Simulation summary

Crystal; Symmetry; Case; observed; Theory; Remark; Calculated widest gap near the Fermi level [eV]
chalcopyrite GaCuS2; No. 122; Re at the Ga position (ReGa), 1 out of 8; undoped GaCuS2 (chalcopyrite, I-42d): band gap = 2.5 eV (298 K); DFT (PBEsol); doubtful: two programs disagree under PBEsol; 0.399